Computed values

Formula & Case & Theory & Remark & Result \\
\hline
(0001)-oriented α-Al$_2$O$_3$ with its surface hydroxylated to 15.3 bridging OH per nm² & Al atom (in C4H10AlO4; bonded to 2 O, and to 3 O of the surface) of the adsorbed product of the step O-AlMe(OiPr)* + O3 → O-Al(OiPr)(OOOMe)* (earlier: AlMe2(OiPr) monomer binds at O-H and loses Me as CH4), 0.73 nm⁻² coverage & HSE06 ΔSCF on r2SCAN+rVV10 geometries & not checked against measurements; the product may have lower forms & Al 2p3/2 CLS (ref. Al bonded to O and 2 C in gas-phase DMAI) -1.63 eV \\
AlN(10$\bar{1}$0) (clean surface) & surface Al atom (bonded to 3 N, and to As of the adsorbate; level with the adsorbate-free surface's top heavy atom; one of 2 alike) beside reacted AsH3 (split into AsH2 (on Al) and H (on N)), 1.08 nm⁻² coverage & HSE06 ΔSCF on r2SCAN+rVV10 geometries & its lab check passed, but had no case like this; other products may be lower & Al 2p3/2 BE shift from the substrate signal 0.26 eV \\